Simulation summary

compound & system & functional & remark & result \\
\hline
InGaZnO$_4$ in the amorphous phase & Zn atom (neighbours O at 1.86, 1.98 and 2.05 Å; nearest metal Ga at 2.76 Å; 1.9 Å from the defect) at an O vacancy (charge +1; the missing O was bonded to 2 Ga and 1 Zn; nearest metals Ga at 1.7 Å, Zn at 1.9 Å, In at 2.8 Å, Ga at 2.8 Å and In at 3.4 Å) & LAK on r2SCAN geometries & a learned potential made the glass; this form is never the stable one in HSE06 & local s spin magnetization inside the PAW sphere 0.026 electrons; p-electron spin moment of the atom within its PAW sphere 0.043 electrons; local d spin magnetization in the PAW sphere 0.022 electrons \\
a-GaZnO (Ga:Zn = 1:1) & Ga atom (neighbours O at 1.84, 1.84, 1.85 and 1.91 Å; nearest metal Ga at 3.12 Å; 4.7 Å from the defect) at an O vacancy (charge +1; the missing O was bonded to 2 Ga and 1 Zn; nearest metals Ga at 1.6 Å, Zn at 2.6 Å, Ga at 2.7 Å, Ga at 3.1 Å and Zn at 3.2 Å) & r²SCAN & a learned potential made the glass; this form is never the stable one in HSE06 & local s spin magnetization inside the PAW sphere 0.002 electrons; p-electron spin moment of the atom within its PAW sphere 0.001 electrons; local d spin magnetization in the PAW sphere 0.001 electrons \\
amorphous 1:3:6 indium-gallium-zinc oxide & H atom (neighbours Ga at 1.77 Å (which has 3 O), Zn at 1.86 Å (3 O), Zn at 2.02 Å (3 O); nearest O at 2.70 and 2.73 Å) at an O vacancy holding one H (charge 0; as H on metal; the missing O was bonded to 1 Ga and 3 Zn; nearest metals Ga at 1.8 Å, Zn at 1.9 Å, Zn at 2.2 Å, Zn at 2.7 Å and Zn at 3.3 Å) & LAK on r2SCAN geometries & a learned potential made the glass; this form is never the stable one in HSE06 & local s spin magnetization inside the PAW sphere 0.001 electrons \\